DFT-r2SCAN run on Co₅PtS₈ (F4̄3m) finished: unsigned on-site spin magnetic moment (Pt, w/ SOC) = 0.18 μB, total ms (with SOC) = 1.06 μB per formula unit
DFT-r2SCAN run on Pd₅SbAs (P4/mmm) finished: Pd-4d N(EF) per eV per Pd atom = 0.51, Sb-5s N(EF) per eV per Sb atom = 0.11, Sb-5p N(EF) per eV per Sb atom = 0.81, As-4s N(EF) per eV per As atom = 0.10, As-4p N(EF) per eV per As atom = 0.60
r2SCAN+rVV10 run on Y₅Te₃ (P6₃/mcm) finished: density of states at the Fermi level = 0.51 per eV per atom
DFT-r2SCAN run on YScPtZn (F-43m) finished: plasma energy = 4.30 eV, rms band velocity at the Fermi level = 5.43 ×10⁵ m/s, electrical resistivity times electron MFP = 14.8 ×10⁻¹⁶ Ω m²
r2SCAN+U run on Co2O(AsO4) (Pnnm) finished: total magnetic moment per atom = 0.00 μB per atom
DFT-r2SCAN run on MoNiPt₁₄ (P4/mmm) finished: Bader partial charge averaged over Mo sites = 1.33 e, Bader partial charge averaged over Ni sites = 0.59 e, Bader partial charge averaged over Pt sites = -0.14 e
r2SCAN+U run on Fr₃WF₇ (P4/mbm) finished: total magnetic moment per atom = 0.18 μB per atom
DFT-r2SCAN run on PdAg3Zn6 (P21/m) finished: E_f = -0.14 eV/atom